Compound, Space group, Functional, Result
SrCoIn4 intermetallic, Cmcm, r2SCAN meta-GGA, 4d-projected local density of states at the Fermi level per eV per strontium atom 0.35; 3d-projected local density of states at the Fermi level per eV per cobalt atom 0.86; 5s-projected local density of states at the Fermi level per eV per indium atom 0.056; 5p-projected local density of states at the Fermi level per eV per indium atom 0.29
ZnVF5, P21/c, r2SCAN+U, V local moment 1.51 Bohr magnetons
silver copper fluoride Ag5Cu3F12, P-62m, r2SCAN+U, 4d-projected local density of states at the Fermi level per eV per silver atom 0.82; 3d-projected local density of states at the Fermi level per eV per copper atom 0.014; 2p-projected local density of states at the Fermi level per eV per fluorine atom 0.12
rubidium strontium uranium selenide Rb3Sr2USe6, C2/m, r2SCAN+rVV10 shifted to the HSE06 gap, long-wavelength refractive index 2.17; high-frequency dielectric constant 4.72; real part of the complex refractive index at 589 nm 2.34; optical anisotropy Δn in the long-wavelength limit 0.063; birefringence at 589 nm 0.102; photon energy hν at the 1 per micron onset of direct absorption 2.59 eV